DFT results

- free-standing monolayer WS2 (2H) under 4% biaxial tension: HSE computed VBM–CBM gap 1.38 eV
- Ru(0001) slab with H adatoms in threefold fcc sites at full monolayer coverage, O atom (in CHOS; bonded to C) of reacted COS (turned into CHOS (with H from the slab, on Ru)), areal coverage of 0.99 per square nanometer: r2SCAN ΔSCF on r2SCAN+rVV10 geometries (remark: not checked against measurements; other products may be lower; a charge-transfer final state, so the main line may lie higher) O 1s XPS chemical shift referenced to O bonded to C in the free COS molecule after addition of the adsorbate-free surface's work function -4.11 eV, core-hole screening part of the O 1s CLS relative to O bonded to C in an isolated COS molecule, with the pre-adsorption surface work function added to the binding energy -3.45 eV
- 4H-SiC, Be_{C} center, cubic-like C lattice site (k), N↑ − N↓ = 0 at charge +2 and 1 at charge +1 (moments in μB), local-minimum but not lowest-energy structure at charge +1: r²SCAN (remark: it has rearranged away from the named sites; one charge is never the lowest (negative U); such energies were too low in their lab check) vertical emission energy for recombination of a conduction band electron with the defect in charge state +2 1.12 eV, optical ionization energy (vertical) for electron detrapping from charge +1 2.10 eV, E_em^vert (h⁺ capture, initial q = +1) 0.51 eV, vertical absorption energy for exciting a valence band electron to the defect at charge +2 1.49 eV
- reaction Rh(C2H4)2(acac)* → Rh(C2H4)(acac)* + C2H4* on Rh(211), acac: acetylacetonate: optB88-vdW//rev-vdW-DF2 (remark: this method puts whole depositions too far uphill) reaction energy with each species adsorbed separately -1.40 eV
- hydroxylated m-ZrO2(-111) slab carrying 4.5 bridging OH per nm², reaction O-H* + HfCl4 → O-HfCl3* + HCl at a full inhibitor layer of butanethiol (bound by BuSH + OH* → C4H9S* + H2O; 3.0 per nm²), less one molecule per cell,, in-plane cell area 1.33 nm²: ωB97M-V//r2SCAN+rVV10 (remark: not checked against measurements; from a constrained structure, not a true saddle; the products lie above the transition state) apparent activation energy relative to the separated reactants -2.06 eV, ΔE_TS, inhibited minus uninhibited surface, each at its best site 0.35 eV
- α-Al2O3 (R-3c), N_{O}-N_{O}, charge +1, spin 1/2, about C1 symmetry, nucleus: Al with 5 O at 1.84 to 1.99 Å and 1 N at 1.93 Å, 1.93 Å from the atom with the most spin: PBEsol on HSE06 geometries (remark: the isotropic part lacks core polarization) isotropic component of the aluminum-27 hyperfine interaction -10.6 MHz, axial part b of the aluminum-27 hyperfine interaction (A∥ = A_iso + 2b) 1.42 MHz
- anatase TiO2:Y (2 Y replacing Ti, 1 O vacancy, 12-formula-unit cell), lowest in energy of the arrangements tried, cell shape and volume relaxed, space group P1: r2SCAN+rVV10 (remark: not checked against measurements) ⟨Ti–X⟩ bond length 1.923 Å, effective number of nearest neighbors around Ti 5.4, ⟨Y–X⟩ bond length 2.210 Å, effective number of nearest neighbors around Y 5.8
- non-crystalline In–Ga–Zn oxide with [In]:[Ga]:[Zn] = 1:1:2, In atom (neighbours O at 2.05, 2.15, 2.15, 2.26, 2.31 and 2.36 Å; nearest metal Zn at 3.02 Å; 5.19 Å from the defect) at an O vacancy (charge +1; the missing O was bonded to 1 In and 2 Zn; nearest metals Zn at 1.9 Å, In at 2.0 Å, Zn at 2.4 Å, Zn at 2.8 Å and In at 3.4 Å): LAK on r2SCAN geometries (remark: a learned potential made the glass; this form is never the stable one in HSE06) s-projected atomic spin population (PAW sphere) 0.004 electrons, p-orbital spin population in the atom's PAW sphere 0.002 electrons, d component of the site-projected spin magnetisation (PAW sphere) 0.000 electrons
- hydroxylated m-HfO2(-111) with terminal and bridging OH coverages of 2.3 and 2.3 nm⁻², C atom (in C2H5S; bonded to 2 H, C and S) of the adsorbed product of the step OH* + EtSH → SEt* + H2O, areal coverage of 0.76 per square nanometer: HSE06 ΔSCF on r2SCAN+rVV10 geometries (remark: its lab check passed, but had no case like this; the product may have lower forms) C 1s core ionization energy (relative to the vacuum level of the surface with no adsorbate, calibrated using one experimental peak) 289.75 eV
- Si (Fd-3m), Si PKA, 144-atom simulation box at 0 K, 4 bonded Si neighbours, knock-on along [0.77 -1 0.16] at 43° to the direction towards one of them, Si atom 3.8 Å forward along the recoil axis and 0.7 Å off it: r2SCAN molecular dynamics (remark: not checked against measurements; may be too low, as the damage wasn't relaxed) TDE for any surviving defect 13.7 eV, displacement threshold T_d for generating any Frenkel pair 13.7 eV
- InGaZnO4 quenched into the amorphous state at 3 K ps⁻¹, O atom (bonded to 1 In, 1 Ga and 1 Zn; to 1 In, 2 Ga and 1 Zn without the defect; 1.93 Å from the defect) at an O vacancy (charge +2; the missing O was bonded to 1 Ga and 2 Zn; nearest metals Ga at 2.0 Å, Zn at 2.1 Å, Zn at 2.7 Å, Ga at 3.1 Å and Ga at 3.1 Å): r²SCAN (remark: not checked against measurements; a learned potential made the glass; the structure isn't a minimum in HSE06; includes a lasting rearrangement of the glass; without the cell's charged background, about 0.2 eV higher per unit of positive charge; with the core hole its sign may differ) initial-state chemical shift of the O 1s binding energy from its mean in the defect-free film -0.16 eV, O 1s binding energy shift in the initial-state approximation, relative to the same atom without the defect -0.31 eV
- MoOF* on Mo(110): detailed balance with unit sticking on rev-vdW-DF2 (remark: this method missed its lab check on binding energies) log10 k_des (s⁻¹) at 200 °C -40.6, log10 k_des (s⁻¹) at 300 °C -30.4, log10 k_des (s⁻¹) at 400 °C -23.2